First-principles data

- reaction Ni(iPr-dad)2(g) + Al(CH3CH(CH2)CH3)3(g) → NiAl(s) + 8 CH3CCH(g) + 4 HCN(g) + 23/2 H2(g), iPr-dad: 1,4-diisopropyl-1,4-diazabutadiene: RPBE//rev-vdW-DF2 (remark: this method missed its lab check, putting depositions too far uphill) ΔE_rxn (electronic) 22.12 eV, reaction free energy at 200 °C with each gas at 1 bar 3.19 eV, reaction free energy at 300 °C with each gas at 1 bar -0.05 eV, reaction free energy at 400 °C with each gas at 1 bar -3.29 eV
- bilayer of MoSSe (S-Mo-Se from the bottom) on MoSe2 midway between AbA BaB and AbA CbC stacking, stacking sequence read from the bottom up, capital letters denote anions, lattice-matched by strain: r²SCAN+rVV10 (remark: not checked against measurements) energy measured from that of the AbA BaB registry 20.41 meV per unit cell, interlayer distance between facing atomic planes 3.290 Å, potential step (top vacuum minus bottom vacuum) 645.7 mV
- 3C-SiC (space group F-43m), Ag on C's site, charge +3, no free-carrier scattering, 1e20 defects/cm³: PBEsol (partly with r²SCAN force constants) + T-matrix and Boltzmann transport (remark: the same calculation in r2SCAN missed its lab check on dopants that give free carriers; from a small supercell, whose images affect the defect strongly) mean rate of pure mass-difference scattering of phonons by defects at 2 THz 1.2 ns⁻¹, mean rate of pure mass-difference scattering of phonons by defects at 3 THz 9.5 ns⁻¹, mean rate of pure mass-difference scattering of phonons by defects at 4 THz 73 ns⁻¹, mean rate of pure mass-difference scattering of phonons by defects at 6 THz 250 ns⁻¹, mean rate of pure mass-difference scattering of phonons by defects at 8 THz 78 ns⁻¹, mean rate of pure mass-difference scattering of phonons by defects at 12 THz 84 ns⁻¹
- gaseous WOF2: ωB97M-V//PBE0-D3(BJ) ground-state 2S+1 1
- bare W(110) surface, reaction Hf(OiPr)4 → Hf(OiPr)3* + OiPr* (Hf(OiPr)4 = tetraisopropoxohafnium) at a full inhibitor layer of acetylacetone (enol) (bound by Hacac → C5H7O2* + ½ H2; 2.7 per nm²), less one molecule per cell,, 1.48 nm² supercell, gas pressure 10 Pa: transition-state theory on r²SCAN+rVV10 (remark: not checked against measurements; a higher saddle may lie on the way; from a constrained structure, not a true saddle; the product can fall back, so it assumes a further step that takes 1 s; with estimated vibrations) log10(r_net / s⁻¹) per site at 150 °C, competing reactions neglected -0.4, log10(r_net / s⁻¹) per site at 250 °C, competing reactions neglected -3.9, log10(r_net / s⁻¹) per site at 350 °C, competing reactions neglected -6.3
- monoclinic hafnia (space group P2_1/c), substitutional F on the O site, net charge -1, at the O lattice position having 3 Hf atoms 2.04 to 2.14 Å away: DFT-r2SCAN partial charge q from Bader analysis of one Hf atom 2.2 Å away from the defect center, the lower in signed value of 2 types there 2.30 e, Bader charge on a single Hf atom at 2.2 Å from the defect centre, the higher of 2 distinct values there 2.66 e, Bader charge of one Hf atom 2.3 Å from the defect center 2.63 e, mean QTAIM charge q(O) of 2 atoms 2.5 Å from the centre of the defect -1.33 e, mean QTAIM charge q(O) of 2 atoms 2.7 Å from the centre of the defect -1.30 e, mean QTAIM charge q(O) of 2 atoms 2.8 Å from the centre of the defect -1.30 e
- Zn(C2H5)* → Zn* + C2H5* on Ru(0001): r²SCAN+rVV10//rev-vdW-DF2 (remark: this method puts whole depositions too far uphill) energy of reaction with all species adsorbed separately -0.46 eV
- the reaction BCl* + H* → HCl* + B* on Mo(110): rev-vdW-DF2 (remark: this method missed its lab check; probably too high; only an estimate, as no saddle converged) transition-state energy relative to the separately adsorbed reactants 2.00 eV
- α-aluminum oxide (space group R-3c), substitutional Ru on the Al site, M_tot = 1 μ_B at q = -4, M_tot = 0 μ_B at q = -5: DFT-HSE06 (remark: one charge is never the lowest (negative U); an unsure charge correction; such values missed their lab check) photoluminescence linewidth at 0 K for recombination of a valence-band hole with the defect in charge state -5 0.68 eV
- amorphous mixed oxide of indium, gallium and zinc in the atomic proportions 1:3:6, In atom (bonded to 6 O at 2.10 to 2.34 Å), defect-free, melt-quenched sample 1: LAK on r²SCAN geometries (remark: such values missed their lab check, which had only other elements; a learned potential made the glass) C_Q(¹¹⁵In) -162 MHz
- gaseous Nb(SH)⁻, quartet, anion of: (sulfanyl)niobium: ωB97X-D3(BJ) (remark: a ground state's spin is unsure) q_Hirshfeld(Nb) -0.59 e, net Hirshfeld charge on the hydrosulfide ligand -0.40 e, Hirshfeld atomic spin population of niobium 2.91, Hirshfeld spin population on the sulfanyl ligand 0.09
- Al substituting for Ru at the asymmetric 52.2° grain boundary (3 -4 0)/(2 -11 10) (Σ75) in CsCl-type RuAl, lowest arrangement found, 3.0 antisite atoms per nm²: r²SCAN + Landauer transport (remark: this method missed its lab check on pure metals' clean boundaries; includes any change in the boundary's own structure) solute-induced increase in specific grain boundary resistance 0.72 fΩ m²
- Ga/F co-substituted polar orthorhombic ZrO2, Ga at 12.5% of the cation sublattice and F at 6.25% of the anion sublattice, fully relaxed (zero stress), one Zr28Ga4O60F4 SQS realization, single ferroelectric domain, Voigt axes 1 ∥ long lattice vector and 3 ∥ P counted from fluorite: DFT (LDA) (remark: not checked against measurements; functionals disagree widely) piezoelectric constant e33 -1.76 C/m²
- amorphous mixed oxide of indium, gallium and zinc in the atomic proportions 3:1:2, In atom (bonded to 6 O; 3.38 Å from the defect) at interstitial H (charge +1; as a hydroxyl; nearest metals In at 2.6 Å, In at 2.7 Å, In at 2.8 Å, Ga at 2.8 Å and In at 2.9 Å): LAK on r²SCAN geometries (remark: such values missed their lab check, which had only other elements; a learned potential made the glass) C_Q(¹¹⁵In) -258 MHz
- Ni vacancy on Ni/Si-terminated δ-Ni2Si(001), unreconstructed, termination with the lowest surface energy: DFT-PBEsol (remark: the same calculation in r2SCAN missed its lab check on pure metals' adatoms; a lower form of the defect may exist; this ideal face wouldn't be stable in equilibrium) migration energy barrier in the [010] direction 0.86 eV, activation energy Q for [010] diffusion, formation plus migration, at exact stoichiometry and 300 °C 1.32 eV
- gaseous Ga(allyl)Me2, name: (allyl)dimethylgallium: binary-encounter-Bethe (BEB) theory on Hartree-Fock orbitals with an ωB97M-V threshold (remark: not checked against measurements) total ionization cross section at an incident electron energy of 10 eV 0.327 Å², total ionization cross section at an incident electron energy of 12 eV 0.976 Å², total ionization cross section at an incident electron energy of 15 eV 2.36 Å², total ionization cross section at an incident electron energy of 20 eV 6.05 Å², total ionization cross section at an incident electron energy of 30 eV 11.2 Å², total ionization cross section at an incident electron energy of 50 eV 15.6 Å²
- [AlCl(H2O)5]²⁺ + Cl⁻ = [AlCl2(H2O)4]⁺ + H2O in aqueous solution: ωB97M-V/SMD//B3LYP-D4 with no outer waters (remark: this method missed its lab check; the method's mean absolute error on like measurements is 8.1 log units; a structure keeps a stray imaginary mode) log stability constant (log₁₀ K) at 25 °C 6.0, ΔG° of reaction at 25 °C -34.2 kJ mol⁻¹
- C at the Σ13 (431)[-111] STGB in fcc Cu, one solute per 0.98 nm² of boundary area: RPBE (remark: only its sign in r2SCAN was checked against measurements) Rice-Wang strengthening energy per solute atom (positive = strengthening, negative = embrittling), solute in its most stable site on either fracture surface 0.17 eV
- reactant complex of the gas-phase reaction Ru(C2H5)Cp(CO)2 + Si(OH)4 → Ru(OSi(OH)3)(C2H5)(CO)2 + CpH, singlet; second reactant: a molecular model of a silanol, in a model with no Si-H; surface modeled: silica: PBE0-D3(BJ)//ωB97X-D3(BJ) (remark: not checked against measurements) ΔH(298 K) relative to separated reactants -26.7 kJ mol⁻¹
- an isolated pair of neutral B and Hf atoms, lowest electronic state found, the interaction energy over the bare nuclei's repulsion: scalar-relativistic r²SCAN (remark: not checked against measurements) φ(r = 0.45 Å) 0.0669, φ(r = 0.5 Å) 0.0540, φ(r = 0.6 Å) 0.0364
- rhodium aluminide (space group Pm-3m), N bound to the Rh vacancy, N neighboring 4 Al and 1 Rh, vacancy creation included, reference states: N2(g) for added N, elemental rhodium for removed Rh: DFT-r2SCAN (remark: not checked against measurements) E_sol (no ZPE) 2.53 eV, zero-point-corrected energy of solution ΔE_sol 2.55 eV
- hexagonal La2O3 (space group P-3m1), interstitial H next to interstitial H, charge +2, at a 4-fold site of O, C1 but nearly Cs symmetry, local vibrational mode: the 5th highest of 6, shared by the defect's H and H: DFT-r2SCAN harmonic isotopic wavenumber shift for H → D substitution at both H sites of the defect -277.1 1/cm, harmonic isotopic frequency ratio ω_H/ωD (D substituted at both H sites of the defect) 1.388
- heavily silicon-doped InP (F-43m, 1.2×10²¹ dopant atoms/cm³ on 6.25% of the phosphorus sites), periodic dopant array, charge state q = 0, cell fixed to the undoped r2SCAN+rVV10 lattice, no SOC: DFT-r2SCAN (remark: not checked against measurements) depth of the Fermi level below the VBM (pristine host, same hole density, compensating jellium) 0.271 eV
- gas-phase dissociation Hf(NMe2)(OEt) → Hf(NMe2) + OEt: ωB97M-V//ωB97X-D3(BJ) (remark: not checked against measurements; a structure keeps a stray imaginary mode) BDE at 0 K 5.08 eV
- reaction Co(CH3CH(CH2)CH3)(tmeda)Cl* + H* → Co(tmeda)Cl* + CH3CH(CH3)CH3* on Al/Co-terminated CoAl(110), tmeda: tetramethylethylenediamine: optB88-vdW//rev-vdW-DF2 (remark: the same calculation in rev-vdW-DF2 missed its lab check; a bond is so stretched that an adsorbate may be little more than its pieces; the barrier may be far too high, as the path may not begin at the reactant's lowest pose; the path may not begin at the reactant's pose; further bonds break past the saddle) transition-state energy relative to the separately adsorbed reactants 1.03 eV
- amorphous InGaZnO4 generated with a cooling rate of 3 K/ps, In atom (with a share of the trapped electrons; neighbours O at 2.22, 2.28, 2.29 and 2.44 Å; nearest metal Zn at 2.57 Å; 2.66 Å from the defect) at interstitial H (charge -1; as a hydroxyl; nearest metals Ga at 2.4 Å, In at 2.4 Å, Zn at 2.4 Å, In at 2.7 Å and Ga at 3.4 Å): LAK on r²SCAN geometries (remark: such values missed their lab check, which had only other elements; a learned potential made the glass; metals trap two of the electrons, and in HSE06 such forms are almost never as stable as charge +1; includes a lasting rearrangement of the glass) C_Q(¹¹⁵In) -289 MHz, asymmetry ηQ of the quadrupole coupling tensor 0.19
- 180° domain wall parallel to (11-20) in GaN (wurtzite, P6_3mc), armchair IDB, ε11 = ε22 = +1% (3 = polar axis): r²SCAN+rVV10 (remark: not checked against measurements; small changes of the gap are unreliable) calculated bandgap (of a single domain, on the supercell's k-mesh) 2.26 eV, calculated bandgap (with the walls, on the supercell's k-mesh) 2.24 eV, valence band edge relative to the single-domain value 0.05 eV, Ec − Ec(single domain) 0.03 eV
- gas-phase dissociation TaO(OMe)3 → TaO(OMe)2 + OCH3: B2GP-PLYP-D3(BJ)//ωB97X-D3(BJ) (remark: not checked against measurements) BDE at 0 K 5.05 eV
- AlMe3 adsorbed on dried amorphous SiO2, with strained, exposed Si and 1.4 free OH per nm², adsorbed without dissociation, 0.69/nm²: r²SCAN+rVV10 (remark: this method missed its lab check; partly dissociated, with a bond stretched by over 18%; one small patch, and a learned potential made the glass; counts from the monomer, though the vapour can be largely dimers; the surface is metastable, as it has a lower form; at best metastable, as a reacted form is lower in r2SCAN+rVV10) Ead (negative values indicate attraction to the surface) -1.53 eV
- aqueous-phase Si–N bond scission by HF + H3O⁺ in the SiCN model cluster Si(NH2)3-N(CH3)SiH3, 1 M pre-complexed etchant, +3 explicit H2O, associative route: ωB97M-V/C-PCM//B3LYP-D4 (remark: this method missed its lab check) free energy of adduct intermediate IM3 with respect to the isolated reactants at 25 °C -159.7 kJ mol⁻¹, free energy of the adduct INT4 relative to the isolated reactants at 25 °C -118.3 kJ mol⁻¹, free energy ΔG at 25 °C of transition state 5 (transfer of hydrogen) relative to the free reactants -121.0 kJ mol⁻¹, ΔG for forming the fifth intermediate, an adduct, from the separate reactants at 25 °C -132.0 kJ mol⁻¹, G(TS6, Si-N breaking) − G(separated reactants) at 25 °C -112.7 kJ mol⁻¹, relative free energy of the product complex (PC) at 25 °C, with the sum of the isolated reactants set to zero -206.5 kJ mol⁻¹
- an adlayer of Cp on N/Ti-terminated TiN(100), 1.07 nm² cell: rev-vdW-DF2 (remark: not checked against measurements) mean reaction energy per adsorbate for forming the adlayer from CH4(g) and H2(g), at 0.9 nm⁻² 4.79 eV, mean reaction energy per adsorbate for forming the adlayer from CH4(g) and H2(g), at 1.9 nm⁻² 4.76 eV, mean reaction energy per adsorbate for forming the adlayer from CH4(g) and H2(g), at 2.8 nm⁻² 4.73 eV, mean reaction energy per adsorbate for forming the adlayer from CH4(g) and H2(g), at 3.7 nm⁻² 5.13 eV
- SrZn11 (space group I41/amd), r2SCAN structure: r²SCAN + SOC Sharvin conductance per unit area through the (001) plane 0.273 ×10¹⁵ S/m², Sharvin conductance per unit area through the (100) plane 0.317 ×10¹⁵ S/m², Sharvin conductance per unit area through the (110) plane 0.311 ×10¹⁵ S/m², Sharvin conductance per unit area through the (101) plane 0.300 ×10¹⁵ S/m², Sharvin conductance per unit area through the (111) plane 0.309 ×10¹⁵ S/m²